Computed values

Nb (space group Im-3m, #229), free-standing [100] NW (diameter 2.05 nm), 60 atoms in one repeat length by r2SCAN -> density of states at the Fermi level 1.14 states/(eV atom)